Computed values

| compound | system | theory | thermopower at n = 10¹⁹ cm⁻³ and T = 300 K with a scattering rate proportional to the density of states [uV/K] | thermopower at room temperature for 10¹⁹ cm⁻³ hole doping with a scattering rate proportional to the density of states [uV/K] |
|---|---|---|---|---|
| zinc-blende GeSi | temperature: 300, bands: hse06, doping: 19 | Boltzmann transport with scattering in proportion to the density of states (r2SCAN's bands fitted to HSE06's, with spin-orbit coupling) | -261 | 166 |